Simulation summary

According to DFT (r2SCAN), Sn₂Pb₃Si₃ in #38 has a Pb–neighbour distance averaged over the 4 closest atoms of 2.785 Å.
According to r2SCAN+D3(BJ), Y₂Ag₂Se₃S in #8 (at 6 GPa) has a calculated bandgap energy of 1.81 eV.